[DFT-HSE06] cubic CuS (F-43m, no. 216): calculated band gap = 0.00 eV
[HSE06+BSE] Mg2Ga2O5 (P63/mmc): median photon energy of the optical transitions = 8.444 eV